Simulation summary

Si dangling bond with mixed Ge/O/Si backbonding near the interface of a HfO2/SiO2 stack on Si0.5Ge0.5(001) pseudomorphic to Si, 0.7 Å into the Si0.5Ge0.5 from interface 1, the upper (001) face of Si0.5Ge0.5 against SiO2, total charge +1, reaction: Si-H + H on an anion → bare Si + H2 | HSE06 (remark: one path at one site in one model; this method missed its lab check) | energy of the initial state relative to the neutral dangling bond alone, H2 in the gas and a hole at the valence edge of Si0.5Ge0.5 0.06 eV | energy of the transition state relative to the neutral dangling bond alone, H2 in the gas and a hole at the valence edge of Si0.5Ge0.5 0.32 eV | energy of the final state relative to the neutral dangling bond alone, H2 in the gas and a hole at the valence edge of Si0.5Ge0.5 0.10 eV